## Zn at the Σ13 (320) symmetric tilt grain boundary about [001] in fcc Cu, replacing the least crowded copper atom, one solute atom for every 0.69 nm²
DFT (r2SCAN) results
remark: this method missed its lab check
E<sub>seg</sub> relative to a substitutional site in bulk Cu (negative if bound): -0.18 eV

## Mg segregant at the Ti-terminated Cu(111)/TiN(111) coincidence interface, interfacial solute density of one atom per 0.66 nm², 4:3 surface cells in coincidence at 30°, TiN side strained by -2.4% and -2.4%
DFT (PBEsol) results
remark: not checked against measurements; an idealized interface, with no sites tried inside the TiN
segregation energy at the most stable site, relative to a substitutional site in bulk Cu (negative = favorable segregation): -0.02 eV

## Ag at the Ta-terminated Cu(111)/B1-TaN(111) coincidence interface, most open Cu site substituted (one solute per 0.72 nm²), 13:9 commensurate cells, misorientation 13.9°, TaN strains -2.3% and -2.3%
DFT (r2SCAN) results
remark: not checked against measurements; an idealized interface, with no sites tried inside the TaN; the partner has distorted
E<sub>seg</sub> relative to a substitutional site in bulk Cu (negative if bound): 0.08 eV

## Bi at the Cu(111)/α-quartz SiO<sub>2</sub>(0001) coincidence interface with O-terminated SiO<sub>2</sub>, interfacial solute density of one atom per 0.66 nm², 4:1 surface cells in coincidence at 0°, SiO<sub>2</sub> side strained by 2.8% and 2.8%
DFT (r2SCAN) results
remark: not checked against measurements; an idealized interface, with no sites tried inside the SiO2
segregation energy at the most stable site, relative to a substitutional site in bulk Cu (negative = favorable segregation): -1.09 eV

## Al at the coincidence interface of Cu(111) with Ru(0001), substituting on the most compressed Cu site, one solute atom per 0.72 nm², matched at 13:12 surface cells, rotated by 16.1°, Ru strained by -2.7% and -2.7%
DFT (r2SCAN) results
remark: not checked against measurements; an idealized interface, with no sites tried inside the Ru
E<sub>seg</sub> relative to a substitutional site in bulk Cu (negative if bound): 0.02 eV

## Mg at the coincidence interface between Cu(111) and bilayer graphene, interfacial area of 0.66 nm² per solute, 12:13 surface-cell matching, rotated 16.1°, strains of -1.5% and -1.5% applied to the graphene
RPBE+D4 results
remark: not checked against measurements; an idealized interface, with no sites tried inside the graphene
segregation energy at the most stable site, relative to a substitutional site in bulk Cu (negative = favorable segregation): -1.09 eV

## silver at the coincidence interface of copper (111) with silicon-terminated 3C-SiC(111), substitutional at the Cu site under greatest compression, 0.72 nm² per solute, 13:9 supercell matching, rotation 13.9°, in-plane strain in SiC of -1.4% and -1.4%
DFT (r2SCAN) results
remark: not checked against measurements; an idealized interface, with no sites tried inside the SiC
E<sub>seg</sub> relative to a substitutional site in bulk Cu (negative if bound): 0.00 eV

## Mn at the coherently matched interface of an h-BN bilayer with Cu(111), substitutional at the Cu site under greatest compression, 0.66 nm² per solute, 1:1 supercell matching, rotation 0°, in-plane strain in BN of 0.7% and 0.7%
r2SCAN+rVV10 results
remark: not checked against measurements; an idealized interface, with no sites tried inside the BN
E<sub>seg</sub> relative to a substitutional site in bulk Cu (negative if bound): 0.00 eV